Simulation summary

When Sr3CoNbO7 (strontium cobalt niobium oxide) in Cm, monoclinic is calculated with r2SCAN+U, the mean electron mass is 0.47 m_e.

When pyrite-type PtP2 in Pa-3 is calculated with r2SCAN, the mean electron mass is 0.47 m_e.

When Cs3Rb3Zn2O5 (cesium rubidium zinc oxide) in Cm, monoclinic is calculated with r2SCAN, the mean electron mass is 0.42 m_e.

We ran r2SCAN on Pb3Zr2TiO9 (lead zirconium titanium oxide) in Cm, monoclinic and found that its mean electron mass is 2.00 m_e.

When KYI4 (potassium yttrium iodide) in C2/m, monoclinic is calculated with r2SCAN+rVV10, the mean electron mass is 0.83 m_e.

We ran r2SCAN on Ga1 Na1 O1 Se1 in Pmc21, orthorhombic and found that its mean electron mass is 0.26 m_e.

When K6CoF8 (potassium cobalt fluoride) in R-3m, rhombohedral is calculated with r2SCAN+U, the mean electron mass is 0.96 m_e.

We ran r2SCAN on silver hexacyanocobaltate(III) in P-31m, trigonal and found that its mean electron mass is 1.60 m_e.

When ordered Mg0.5Hg0.5Te in P-4m2, tetragonal is calculated with r2SCAN+rVV10, the mean electron mass is 0.11 m_e.

When Li2CaNiH8 in P-3m1 is calculated with r2SCAN, the mean electron mass is 0.47 m_e.

We ran r2SCAN+rVV10 on CH6BeCl3P in Pc, monoclinic and found that its mean electron mass is 0.93 m_e.

When Cm2SnS5 in Pbam, orthorhombic is calculated with r2SCAN, the mean electron mass is 0.24 m_e.

When Rb3KAu2H6 (rubidium potassium gold hydride) in P-3m1, trigonal is calculated with r2SCAN, the mean electron mass is 1.30 m_e.

When Cl4 H2 La1 Pr1 in P-6m2, hexagonal is calculated with r2SCAN+rVV10, the mean electron mass is 4.80 m_e.

We ran r2SCAN on Sr5Cu2O8 (strontium copper oxide) in I4/mmm, tetragonal and found that its mean electron mass is 0.78 m_e.

When K3Sm2ErTe6 (potassium samarium erbium telluride) in C2/m, monoclinic is calculated with r2SCAN+rVV10, the mean electron mass is 0.48 m_e.

We ran r2SCAN on Ba5 F1 O15 Re3 in P63cm, hexagonal and found that its mean electron mass is 20.00 m_e.

We ran r2SCAN on CuMg2V2O8 (copper magnesium vanadium oxide) in P21/c, monoclinic and found that its mean electron mass is 4.00 m_e.

When Cu2MgSn3S8 (copper magnesium tin sulfide) in R-3m, rhombohedral is calculated with r2SCAN, the mean electron mass is 0.22 m_e.

When InTi2I6 (indium titanium iodide) in C2, monoclinic is calculated with r2SCAN+U+rVV10, the mean electron mass is 6.50 m_e.

When Sc3AlTe6 in Cmc21 is calculated with r2SCAN+rVV10, the mean electron mass is 0.82 m_e.

When Br3 I1 Pa1 in C2/m, monoclinic is calculated with r2SCAN+rVV10, the mean electron mass is 13.00 m_e.

We ran r2SCAN on SrCoZr2N4 (strontium cobalt zirconium nitride) in Cmcm, orthorhombic and found that its mean electron mass is 1.30 m_e.

We ran r2SCAN on Ra2LuTaO6 (radium lutetium tantalum oxide) in Fm-3m, cubic and found that its mean electron mass is 0.70 m_e.